Relaxed structures from a DFT study of MoCl5 adsorbed on hydroxylated hexagonal La2O3(0001), with 10.0 OH per nm²

They can include metastable forms and reference structures, such as a clean host or a free molecule. Learned potentials proposed many of the starting structures, and made any amorphous part.

A slab (Cl5H12La36MoO60, net moment 1 μB), relaxed in r2SCAN+rVV10 with the first 45 atoms held:
114
Lattice="11.7859 0 0 -5.893 10.2069 0 0 0 33" pbc="T T F"
O 1.963 1.134 5
O 5.891 1.134 5
O 9.82 1.134 5
O -0.001 4.536 5
O 3.927 4.536 5
O 7.856 4.536 5
O -1.966 7.938 5
O 1.963 7.938 5
O 5.891 7.938 5
La -0.001 2.267 5.603
La 3.928 2.267 5.603
La 7.856 2.267 5.603
La -1.965 5.67 5.603
La 1.963 5.67 5.603
La 5.892 5.67 5.603
La -3.93 9.072 5.603
La -0.001 9.072 5.603
La 3.928 9.072 5.603
O 3.926 0 7.106
O 7.855 0 7.106
O 11.784 0 7.106
O 1.962 3.402 7.106
O 5.891 3.402 7.106
O 9.82 3.402 7.106
O -0.002 6.805 7.106
O 3.926 6.805 7.106
O 7.855 6.805 7.106
La 1.96 1.131 8.585
La 5.888 1.131 8.585
La 9.817 1.131 8.585
La -0.005 4.533 8.585
La 3.924 4.533 8.585
La 7.853 4.533 8.585
La -1.969 7.936 8.585
La 1.96 7.936 8.585
La 5.888 7.936 8.585
O -0.004 2.265 9.241
O 3.924 2.265 9.241
O 7.853 2.265 9.241
O -1.968 5.668 9.241
O 1.96 5.668 9.241
O 5.889 5.668 9.241
O -3.933 9.07 9.241
O -0.004 9.07 9.241
O 3.924 9.07 9.241
O 5.873 1.049 11.006
O 1.903 1.173 11.002
O 9.878 1.151 11.007
O 5.888 7.943 10.984
O 3.969 4.575 11.121
O 7.815 4.578 11.11
O -1.929 7.876 11.121
O 1.925 7.917 11.121
O -0.007 4.569 11.19
La 3.92 2.204 11.639
La -0.018 2.236 11.749
La 7.87 2.206 11.678
La 2.016 5.667 11.748
La 5.895 5.778 11.725
La -3.967 9.095 11.741
La -0.019 9.071 11.668
La -2.029 5.622 11.79
La 3.966 9.1 11.759
O 5.882 2.828 13.135
O 2.345 3.329 13.116
O 5.925 10.085 13.222
O 3.586 0.193 13.315
O 9.328 3.182 13.258
O 4.032 7.149 13.284
O -4.004 7.23 13.336
O 8.202 0.175 13.395
H 1.484 3.296 13.624
H 5.88 3.666 13.657
O -0.045 8.71 13.998
O 5.911 5.216 14.244
O -1.648 5.787 14.24
O 1.646 5.828 14.205
O 0.235 2.626 14.377
La 9.865 1.412 14.733
La 5.831 0.83 14.759
La 2.014 1.113 14.811
La 8.106 4.606 14.843
La 3.716 4.811 14.781
La 5.884 7.726 14.79
La 2.035 8.101 14.938
La -2.07 7.981 14.981
O 4.004 2.487 15.428
La -0.017 4.776 15.527
O 7.483 2.379 15.599
O 4.238 9.414 15.697
O -4.312 9.218 15.808
O 3.944 6.688 16.219
O -1.936 3.449 16.295
O 7.954 6.512 16.285
O -0.007 7.134 16.327
O -1.685 10.037 16.29
H 4.072 2.453 16.4
O 1.397 9.921 16.413
H 7.631 2.103 16.511
H 4.055 9.309 16.638
O 2.212 4.242 16.805
H -4.148 9.28 16.755
H 0.808 9.606 17.108
H 4.094 0.144 17.193
H 7.887 6.543 17.244
H 3.858 6.567 17.175
H -1.869 3.388 17.255
H 0.013 7.123 17.291
Cl 1.174 1.66 17.638
Cl 4.362 2.891 18.496
Mo 2.182 3.858 18.514
Cl -0.085 4.793 18.603
Cl 3.044 5.857 19.316
Cl 1.735 2.898 20.57

A slab (Cl5H12La36MoO60, net moment 1 μB), relaxed in r2SCAN+rVV10 with the first 45 atoms held:
114
Lattice="11.7859 0 0 -5.893 10.2069 0 0 0 33" pbc="T T F"
O 1.963 1.134 5
O 5.891 1.134 5
O 9.82 1.134 5
O -0.001 4.536 5
O 3.927 4.536 5
O 7.856 4.536 5
O -1.966 7.938 5
O 1.963 7.938 5
O 5.891 7.938 5
La -0.001 2.267 5.603
La 3.928 2.267 5.603
La 7.856 2.267 5.603
La -1.965 5.67 5.603
La 1.963 5.67 5.603
La 5.892 5.67 5.603
La -3.93 9.072 5.603
La -0.001 9.072 5.603
La 3.928 9.072 5.603
O 3.926 0 7.106
O 7.855 0 7.106
O 11.784 0 7.106
O 1.962 3.402 7.106
O 5.891 3.402 7.106
O 9.82 3.402 7.106
O -0.002 6.805 7.106
O 3.926 6.805 7.106
O 7.855 6.805 7.106
La 1.96 1.131 8.585
La 5.888 1.131 8.585
La 9.817 1.131 8.585
La -0.005 4.533 8.585
La 3.924 4.533 8.585
La 7.853 4.533 8.585
La -1.969 7.936 8.585
La 1.96 7.936 8.585
La 5.888 7.936 8.585
O -0.004 2.265 9.241
O 3.924 2.265 9.241
O 7.853 2.265 9.241
O -1.968 5.668 9.241
O 1.96 5.668 9.241
O 5.889 5.668 9.241
O -3.933 9.07 9.241
O -0.004 9.07 9.241
O 3.924 9.07 9.241
O 5.904 1.03 11.038
O 9.881 1.141 11.03
O 5.907 7.961 10.974
O 1.867 1.162 11.069
O 4.006 4.563 11.055
O 7.808 4.556 11.109
O -1.966 7.917 11.123
O 1.902 7.885 11.132
O -0.01 4.58 11.22
La 3.914 2.223 11.684
La 7.884 2.212 11.664
La 2.077 5.625 11.749
La 5.885 5.789 11.743
La -0.015 9.052 11.66
La -0.035 2.292 11.766
La -2.058 5.649 11.751
La -3.978 9.096 11.752
La 3.953 9.061 11.781
O 5.936 2.812 13.184
O 4.054 7.08 13.234
O 9.328 3.117 13.294
O 2.615 3.295 13.327
O -4.075 7.241 13.279
O 3.671 0.296 13.409
O 5.609 9.811 13.449
O 8.193 0.075 13.508
H 5.902 3.683 13.665
O -0.038 8.69 14.026
O -1.721 5.787 14.109
O 1.642 5.888 14.097
O 0.103 2.405 14.214
O 5.931 5.177 14.263
La 5.877 0.82 14.661
La 9.913 1.312 14.743
La 3.717 4.705 14.836
La 5.939 7.735 14.778
La 2.086 1.432 14.856
La 8.11 4.517 14.85
La 2.001 7.975 14.896
La -2.068 7.944 14.97
La 0.001 4.625 15.175
O -4.081 9.32 15.626
O 7.587 2.216 15.667
O 4.329 2.405 15.712
O 3.868 6.76 16.111
O 8.006 6.508 16.179
O -1.882 3.573 16.291
O 1.97 3.7 16.339
O 0.005 6.883 16.258
O 4.064 9.558 16.506
O -1.308 9.757 16.543
H 7.781 2.124 16.611
H -4.263 9.256 16.575
H 4.306 2.393 16.674
O 1.128 9.62 16.673
H 0.113 9.581 16.88
H 7.854 6.62 17.122
H 3.891 6.876 17.07
H 9.849 3.234 17.192
H 0.058 7.115 17.191
Cl 0.182 1.269 17.346
H 1.914 3.508 17.279
H -1.858 10.07 17.265
H 1.579 10.1 17.388
Cl 6.136 8.027 18.101
Mo 4.453 9.727 18.206
Cl 8.701 1.28 18.535
Cl 2.963 8.159 19.05
Cl 11.238 0.148 20.267
